DFT results

Compound & Symmetry & Theory & Result \\
\hline
IrNi$_4$ & I4/m & N12 & volume 11.2 Å^3/atom \\
SiSn & Amm2 & GGA-PBEsol & lattice parameter a 4.221 angstrom; b-axis length 8.476 angstrom; c 12.03 angstrom; crystal density 4.532 g/cc; mean NN distance 2.546 angstrom \\